Calculated properties

Compound  Space group  Case  Method  Remark  Result
V5Se4  I4/m  (101) surface, 9.2 Å film  r²SCAN+SOC  doubtful: the cells may differ in a second way, such as a distortion that only some of them made, so their differences needn't come from the stated change  density of states within about 0.2 eV of the Fermi level 0.675 states/eV per atom
Au2CuIn  I4/mmm  -  DFT-PBEsol  -  density of states within about 0.2 eV of the Fermi level 0.277 states/eV per atom; mean Fermi velocity 13.24 10⁵ m/s; shear modulus (Hill average) 19.54 GPa; Young's modulus (Hill average) 55.98 GPa; elastic constant C11 155.4 GPa; elastic constant C12 120.2 GPa
(110) Au4Al surface  I4/m  d_slab = 10.2 Å  SCAN+rVV10  doubtful  density of states within about 0.2 eV of the Fermi level 0.241 states/eV per atom
(0001) Au3Al2 surface  R-3m  d_slab = 10.3 Å  HISS  -  density of states within about 0.2 eV of the Fermi level 0.292 states/eV per atom
(110) Sc2NbZn surface  P4/mmm  d_slab = 8.7 Å  BLYP  -  density of states within about 0.2 eV of the Fermi level 1.232 states/eV per atom
Pt5Zn2Al  Pbam  (100) surface, 8.1 Å film  DFT-r2SCAN  -  density of states within about 0.2 eV of the Fermi level 0.467 states/eV per atom
(100) RuFeSi surface  Cmcm  d_slab = 5.7 Å  DFT (LDA)  -  density of states within about 0.2 eV of the Fermi level 1.033 states/eV per atom; spin polarisation near the Fermi level -35.94 %; largest spin moment on one atom 2.376 μB
Mg2YNi  Cmcm  (010) surface, 9.9 Å film  DFT-PBEsol  -  density of states within about 0.2 eV of the Fermi level 0.643 states/eV per atom
(100) Rh2PdSn surface  I4/mmm  d_slab = 4.1 Å  DFT-PBEsol  -  density of states within about 0.2 eV of the Fermi level 1.725 states/eV per atom
(001) CoRuP2 surface  P21/m  d_slab = 5.8 Å  DFT-HSE06  doubtful  density of states within about 0.2 eV of the Fermi level 0.457 states/eV per atom
(11-20) Hf6InN surface  R-3  d_slab = 8.4 Å  DFT-PBEsol  -  density of states within about 0.2 eV of the Fermi level 0.974 states/eV per atom
(0001) Nb4V2Mo3 surface  P-3m1  d_slab = 16.3 Å  DFT-r2SCAN  -  density of states within about 0.2 eV of the Fermi level 0.889 states/eV per atom